Simulation summary

FeCo2NiB4 (#6) (uniaxially strained by +1% along [010]) was studied in PBEsol, where its energy relative to the unstrained cell equals 0.610 meV/atom and its uniaxial stress, positive in tension equals 3.329 GPa.
ordered Mg0.75Zn0.25O (#12) (ε_biax = -3.6% in the (001) plane) was studied in vdW-DF-C09, where its energy relative to the unstrained cell equals 30.91 meV/atom and its mean in-plane stress, positive in tension equals -15.29 GPa.
Pd3IrPt2Ge3 (#6) (ε_biax = -1.5% in the (010) plane) was studied in PET-OMat-S (machine-learned potential), where its energy relative to the unstrained cell equals 3.647 meV/atom and its mean in-plane stress, positive in tension equals -2.591 GPa.
Ta3VO8 (#10) (ε_biax = +1% in the (001) plane) was studied in r2SCAN (remark: doubtful), where its energy relative to the unstrained cell equals 1.460 meV/atom and its mean in-plane stress, positive in tension equals 2.153 GPa.
A sheet of GaTe (-1% biaxial strain in its plane) was studied in PET-OMat-S (machine-learned potential), where its energy relative to the unstrained cell equals 1.328 meV/atom and its mean in-plane stress, positive in tension equals -0.521 N/m.
Ta2O5 (#65) (ε_biax = +0.75% in the (001) plane) was studied in revPBE, where its energy relative to the unstrained cell equals 2.611 meV/atom and its mean in-plane stress, positive in tension equals 3.835 GPa.
Within PET-OMAD-S (machine-learned potential), PbSc2B2O7 (#155) (uniaxial strain ∥ [0001]: +2%, transverse dimensions constant) is found to have an energy relative to the unstrained cell of 2.099 meV/atom and a uniaxial stress, positive in tension of 2.006 GPa.
Within PBE, 14H-SiC (ε_biax = +2% in the (0001) plane) (remark: doubtful) is found to have an energy relative to the unstrained cell of 13.56 meV/atom.